Computed values

In6AlP2As5 (space group Cm, #8)
functional: PBE
atomic volume: 28.1 Å³ per atom

ZnSnN2 (space group P-6m2)
functional: PET-MAD-S 1.6 (machine-learned potential)
remark: doubtful: it includes the strain energy of another functional's geometry
enthalpy of formation: 0.69 eV per atom

cubic perovskite RbPbCl3 (space group Pm-3m, #221), at p = 2 GPa
functional: PET-OMat-S (machine-learned potential)
atomic volume: 34.4 Å³ per atom

rocksalt ScSe (space group Fm-3m, #225)
functional: PET-OMat-S (machine-learned potential)
Voigt–Reuss–Hill shear modulus: 29.86 GPa
VRH-averaged elastic modulus E: 79.83 GPa
stiffness matrix element C11: 180.5 GPa
stiffness matrix element C12: 31.89 GPa
stiffness matrix element C44: 14.46 GPa

Bi3SbTe6 (space group R3m, #160)
functional: PBE+D3(BJ)
atomic volume: 33.1 Å³ per atom

RbVO3 (space group Pbcm, #57)
functional: PBE+U
max. atomic spin moment ms: 0.000 μ_B

NaLiS (space group P63/mmc, #194)
functional: r2SCAN
Voigt–Reuss–Hill shear modulus: 24.68 GPa
VRH-averaged elastic modulus E: 59.78 GPa
stiffness matrix element C11: 88.55 GPa
stiffness matrix element C12: 28.83 GPa
stiffness matrix element C13: 19.48 GPa

GeSi5C5Sn (space group P3m1, #156)
functional: PBE
remark: doubtful: it includes the strain energy of another functional's geometry
enthalpy of formation: 0.29 eV per atom

ordered ScIn0.5Al0.5O3 (space group R3, #146), +2% biaxial strain parallel to (0001), zero out-of-plane strain
functional: r2SCAN
remark: doubtful
reciprocal of the direction-averaged inverse hole effective mass: 1.762 m0

SiO2 (space group Fd-3m, #227)
functional: PBEsol+D3(BJ)
enthalpy of formation: -2.74 eV per atom
expt.: formation enthalpy = -906 kJ/mol (β cristobalite, 298 K)

MgMn5Ir2 (space group Amm2, #38)
functional: PBE
remark: doubtful
enthalpy of formation: -0.05 eV per atom

PtOS (space group P4/nmm, #129)
functional: PBE+D3(BJ)
DOS within ~0.2 eV of EF: 0.568 states/eV per atom

ordered ReS1.25Se0.75 (space group P3m1, #156)
functional: optB88-vdW
DOS within ~0.4 eV of EF: 0.751 states/eV per atom

NaCrSSe (space group R3m, #160)
functional: revPBE
reciprocal of the direction-averaged inverse hole effective mass: 2.643 m0
max. atomic spin moment ms: 2.809 μ_B

Al3AsSb2 (space group P3m1, #156), -3% biaxial strain parallel to (10-10), zero out-of-plane strain
functional: PET-OMAD-S (machine-learned potential)
remark: without LO-TO splitting
maximum zone-center phonon frequency (no LO-TO splitting): 374 1/cm

ordered CsPbCl1.5Br1.5 (space group P-4m2, #115), +2% biaxial strain parallel to (001), zero out-of-plane strain
functional: optB88-vdW
reciprocal of the direction-averaged inverse hole effective mass: 0.179 m0